DFT results

Crystal	Symmetry	System	Method	Remark	Result
HfTi2SiC4	P3m1	-	DFT-LDA	without LO-TO splitting	top zone-centre optical mode 820 cm-1
Cu$_{3}$Ni	Cmmm, no. 65	-	DFT-LDA	doubtful: it includes the strain energy of another functional's geometry	energy relative to the I4/mmm phase -4.65 meV/atom
AlPd$_{2}$Y	P6$_{3}$/mmc, no. 194	under 9 GPa	r²SCAN	-	average volume per atom 17 Å^3/atom
Si$_{2}$Ge$_{3}$C	Imm2, no. 44	under 10 GPa	r²SCAN	without LO-TO splitting	top zone-centre optical mode 711 cm-1